Computed values

Task: estimate the optB88-vdW//rev-vdW-DF2 result for the reaction W(C6H6)2(g) + 6 H2(g) → W(s) + 6 C2H4(g) (remark: this method missed its lab check, putting depositions too far uphill).
Answer: reaction energy without zero-point or thermal corrections -1.27 eV, Gibbs reaction energy at 200 °C, all gases at 1 bar each -0.96 eV, Gibbs reaction energy at 300 °C, all gases at 1 bar each -1.06 eV and Gibbs reaction energy at 400 °C, all gases at 1 bar each -1.15 eV

Task: estimate the rev-vdW-DF2 result for the reaction Co(iPr-dad)2(g) + 2 SiH4(g) → CoSi2(s) + 2 iPr-dad(g) + 4 H2(g) (iPr-dad: 1,4-diisopropyl-1,4-diazabutadiene) (remark: this method missed its lab check, putting depositions too far uphill).
Answer: reaction energy without zero-point or thermal corrections -1.23 eV, Gibbs reaction energy at 200 °C, all gases at 1 bar each -3.28 eV, Gibbs reaction energy at 300 °C, all gases at 1 bar each -3.66 eV and Gibbs reaction energy at 400 °C, all gases at 1 bar each -4.06 eV